Computed values

We ran r2SCAN on ordered Y3LiCu5Sn1.5Ge4.5 (space group P1, triclinic) (dopants on nearby sites) and found that its shortest distance between the two Li atoms is 4.045 Å.

When LiW15 intermetallic (space group R-3m, rhombohedral) (dopants on nearby sites) is calculated with r2SCAN, the shortest distance between the two Li atoms is 2.628 Å.

We ran r2SCAN on Mn4LiCo7Si4 (manganese lithium cobalt silicide) (space group Immm, orthorhombic) (dopants on nearby sites) and found that its shortest distance between the two Li atoms is 2.837 Å.

We ran r2SCAN on Rh4LiSn7 intermetallic (space group C2/m, monoclinic) (dopants on nearby sites) and found that its shortest distance between the two Li atoms is 3.021 Å.